Computed values

Formula	System	Functional	Remark	Result
(001)-oriented monoclinic HfO2 after surface hydroxylation (7.6 × 10¹⁴ OH/cm² in bridging sites)	surface Hf atom (bonded to 6 O, and to O of the adsorbate; 1.1 Å below the adsorbate-free surface's top heavy atom) beside intact adsorbed HCOOH, at a coverage of 0.95/nm²	r2SCAN ΔSCF on r2SCAN+rVV10 geometries	its lab check passed, but had no case like this; at best metastable, as a reacted form is lower; less sure for a transition metal in a compound	XPS chemical shift of Hf 4f7/2 from the substrate component 0.10 eV; initial-state contribution to the Hf 4f7/2 core-level shift relative to the substrate peak -0.11 eV; core-hole screening contribution to the Hf 4f7/2 BE shift relative to the substrate signal 0.21 eV
ionization equilibrium [As(C2H4NO2)(OH)2] + H2O ⇌ H⁺ + [As(C2H4NO2)(OH)3]⁻ in water	ligand, in any protonation state: glycinate	ωB97M-V/C-PCM//B3LYP-D4 with no outer waters and a literature proton hydration energy	the same calculation in ωB97M-V/SMD missed its lab check	pKa (25 °C) 6.2
LaCl3 surface with (10-10) orientation	ligand transfer Cl* + HCOOH → HCOO* + HCl, which hands HCOO to a top La atom (originally bonded to 8 Cl), lateral cell area of 1.96 nm²	r2SCAN+rVV10	this method missed its lab check on barriers	reaction barrier with respect to the adsorbed reactant 1.34 eV; energy of the TS referenced to the separated reactants 0.21 eV; reverse barrier (from the adsorbed state) 0.85 eV
single Fe adatom at a type-A step edge (square microfacet) of Au(111)	-	transition-state theory on r2SCAN+rVV10	this method missed its lab check on barriers; the adatom is metastable, as it's lower once it enters or rearranges the surface; only a scale, as the barrier is under 3 kT	terrace hopping rate per path at 250 °C 2.3e+11 s⁻¹; terrace hopping rate per path at 400 °C 3.8e+11 s⁻¹
one excess Ag atom in hydrogenated a-SiN at 20 at.% H	defect charge +2, energetically preferred site of each cell, arithmetic mean over cells	r2SCAN meta-GGA	the glass is a bond-switching model; charge or spin leaves the guest in some cells; the guest binds to a flaw of the glass in some cells	Q_B(Ag) 0.59 e; total magnetisation 1 Bohr magnetons
HCHO* → CH2* + O* on acac-precovered Mo(110) (2.3 acac/nm²)	1.75 nm² cell, acac: acetylacetonate	optB88-vdW//rev-vdW-DF2	the same calculation in rev-vdW-DF2 missed its lab check on clean surfaces' barriers; the layer has a lower arrangement that the search missed; the clean surface's cell may differ in width	transition-state destabilization relative to the clean surface, both energies referenced to the gas (positive = less stable) 0.65 eV
beta-trisilicon tetranitride	technetium substitutional on silicon, charge +2, spin 1/2, about Cs symmetry, nucleus: Si with 4 N at 1.71 to 1.78 Å, 3.05 Å from the atom with the most spin	HSE06 hybrid DFT	the isotropic part lacks core polarization	smallest-magnitude principal value of the ²⁹Si hyperfine tensor -24.1 MHz; ²⁹Si principal hyperfine coupling constant (intermediate in magnitude) -24.4 MHz; silicon-29 hyperfine interaction along the principal axis of strongest coupling -31.9 MHz
dissociation of adsorbed Ru(acac)2(CO)2 into Ru(acac)(CO)2* and acac* on ruthenium(10-15) bearing a CO precoverage of 5.9 nm⁻²	1.69 nm² cell, acac: acetylacetonate	rev-vdW-DF2	this method missed its lab check on clean surfaces' barriers; DFT didn't follow the whole path	activation energy (E_a) relative to the adsorbed reactant state 1.37 eV
amorphous In-Ga-Zn oxide (In:Ga:Zn = 3:1:1)	O atom (bonded to 2 In, 1 Ga and 1 Zn; 3.67 Å from the defect) at an O vacancy with one H 2.9 Å away (charge -1; as H on metal; the missing O was bonded to 2 In, 1 Ga and 1 Zn; the metals nearest to the vacant site are In at 1.4 Å, Ga at 1.7 Å, In at 2.5 Å, Zn at 2.5 Å and In at 3.6 Å)	r2SCAN meta-GGA	not checked against measurements; a learned potential made the glass; metals trap two of the electrons, and in HSE06 such forms are almost never as stable as charge +1; without the cell's charged background, about 0.2 eV higher per unit of positive charge; with the core hole its sign may differ	initial-state contribution to the O 1s binding energy shift from the average over O atoms in the defect-free film 0.28 eV; initial-state ΔBE(O 1s) vs. the same atom without the defect 0.06 eV
slab model of the tetragonal ZrO2 (101) surface (P42/nmc, free-standing, 6 cation layers)	Miller indices referred to a 3.6 × 3.6 × 5.2 Å cell, clean surfaces, 2 In substituting for Zr and 1 O vacancy per 45 Å² cell, dopants in the central layers	r2SCAN on r2SCAN+rVV10 geometries	not checked against measurements; the doped film is only metastable; includes a rearrangement of a face	energy of solution per In ion, bixbyite In2O3 taken up, monoclinic ZrO2 given off 0.664 eV per In; absolute change in vacuum-level offset upon doping 0.32 eV
[La(NH2OH)(OH)(H2O)6]²⁺ complex in water	square antiprismatic, singlet, ligand bound by 1 amine N, protonated at O on N; ligand, in any protonation state: hydroxylamine	B3LYP-D4/C-PCM with no outer waters	-	bond length r(O-H) at the H bearing the most positive charge 0.970 angstrom; ZPE correction 509.5 kJ mol⁻¹; coordination number of La 8
ligand substitution reaction [Bi(C3H4N2)(H2O)7]³⁺ + C3H4N2 → [Bi(C3H4N2)2(H2O)6]³⁺ + H2O in water	ligand, in any protonation state: imidazole	r2SCAN-D4/SMD//B3LYP-D4 with no outer waters	the same calculation in ωB97M-V/SMD missed its lab check; the method's mean absolute error on like measurements is 10.1 log units	log10 of the stability constant at 25 °C 1.8